r2SCAN+rVV10 predicts that a free-standing (100) film of 6 cation layers cut from rutile (P42/mnm) TiO2 (2×2 cell, with 3 HF taken up on each face per 54 Å² cell) (remark: not checked against measurements; these methods wrongly put other TiO2 phases below rutile) has a total energy referenced to the bulk P42/mnm rutile phase and isolated HF molecules (T = 0 K) of -54.1 meV per cation.